At the r2SCAN+rVV10 level, orthorhombic BeGeCl4 in Cmcm, #63 shows a ΔH_f of -1.27 eV atom⁻¹.
When CuF2·2H2O (C2/m) is measured, the formation enthalpy is -1169 kJ/mol for CuF2(H2O)2 (monoclinic). According to r2SCAN+U+rVV10, monoclinic CuF2·2H2O in C2/m, #12 has a ΔH_f of -1.38 eV atom⁻¹.
According to DFT (r2SCAN), orthorhombic intermetallic SrAg2Zn in Cmcm, #63 has a ΔH_f of -0.24 eV atom⁻¹.
According to DFT (r2SCAN), monoclinic barium yttrium copper oxide Ba4Y2Cu5O14 in Cm, #8 has a ΔH_f of -2.05 eV atom⁻¹.
According to r2SCAN+rVV10, tetragonal SrSbS2F in P4/nmm, #129 has a ΔH_f of -1.96 eV atom⁻¹.
According to DFT (r2SCAN), GdHg3 in P63/mmc has a ΔH_f of -0.41 eV atom⁻¹.
According to DFT (r2SCAN), monoclinic Rb2GeO3 in P21/c, #14 has a ΔH_f of -1.89 eV atom⁻¹.
According to DFT (r2SCAN), rhombohedral intermetallic Sc4Pd2Zn in R-3m, #166 has a ΔH_f of -0.58 eV atom⁻¹.